{"compound": "MgO", "space_group": "Fm-3m", "system": "Li on Mg's site next to a vacancy of O, charge +1, atom: Mg with 5 O at 1.96 to 2.07 Å, 2.3 Å from the defect", "method": "r2SCAN", "Bader charge of Mg (ground state) [e]": 1.65, "change in the Bader charge of Mg (from the perfect crystal) [e]": -0.02}